When oxygen interstitial near the heterointerface of an amorphous HfO₂ film on amorphous Al₂O₃ (d = 3.2 Å from interface 2 (a-HfO₂ side), Al_1Hf_1O_1 neighbour shell at q = +2, Al_1Hf_2 at q = -2) is calculated with HISS (remark: one site in one model; shallow levels aren't counted; includes a wider rearrangement of the stack; its depth differs with its charge), the stable charge with the Fermi level at the VBM of amorphous HfO2 is 2 e and the stable charge with the Fermi level at the CBM of amorphous HfO2 is -2 e.
We ran TASK on hydrogen interstitial near the heterointerface of an amorphous HfO₂ film on amorphous SiO₂ (d = 3.4 Å from interface 1 into a-SiO₂, bonding: 1 O (q = +1), 1 Si (q = -1)) (remark: one site in one model; shallow levels aren't counted) and found that its stable charge with the Fermi level at the VBM of amorphous HfO2 is 1 e and its stable charge with the Fermi level at the CBM of amorphous HfO2 is -1 e.